Simulation summary

When titanium monocarbide (P6₃/mmc, No. 194) is calculated with r2SCAN, the magnetic moment per atom is 0.00 Bohr magnetons per atom.
When Rb₃CuSiTe₄ (Cm, No. 8) (temperature: 300) is calculated with Boltzmann equation in PET-MAD, on a structure that the potential relaxed and DFT didn't, the κC/(κP + κC) at 300 K (phonon BTE, ML potential) is 22.93 %, the four-phonon scattering rate normalized to the total rate for heat-carrying phonons at 300 K (BTE with MLP force constants) is 14.9 %, the Λ at κ_cum/κL = 0.5 (MLP-based phonon BTE, 300 K) is 9.2 nm, the κ_lat (a axis, 300 K, MLIP-BTE) is 0.34 W/m-K, the κ_lat along the b axis at 300 K from the phonon Boltzmann equation with a machine-learned potential is 0.27 W/m-K and the c-axis lattice thermal conductivity at 300 K from the Boltzmann transport equation with a machine-learned potential is 0.43 W/m-K.
When the (1 0 0) surface plane of Ag₂Ti₂VO₆(PO₄) (C2, No. 5) is calculated with r²SCAN+rVV10, the VBM depth below vacuum is 6.62 eV.
When the barium calcium magnesium telluride BaCaMgTe₃ (R3m, No. 160) is calculated with r2SCAN, the shear modulus of elasticity is 13 GPa and the Young's modulus is 35 GPa.
We ran r²SCAN+rVV10 on the cobalt gallium rhodium sulfide Co₂GaRh₃S₈ (R3̄m, No. 166) and found that its magnetic moment per atom is 0.00 Bohr magnetons per atom.
We ran r2SCAN on the (110) surface of Ag2ZnGeS4 (I-42m) and found that its specific surface energy is 0.45 J/m2.
We ran r²SCAN+U+rVV10 on murdochite-type Ni₆MnO₈ (remark: the magnetic order is undecided) and found that its maximum local magnetic moment is 2.66 Bohr magnetons, its μ_0M_s is 0.24 T and its magnetic energy difference ΔE = E_other − EFM (lowest-energy other order) is -96 meV per magnetic atom.
We ran r2SCAN on the (1 2 0) surface plane of magnesium zirconium oxide Mg₄Zr₁₃O₃₀ (P1̄, No. 2) and found that its specific surface energy is 0.97 J/m2.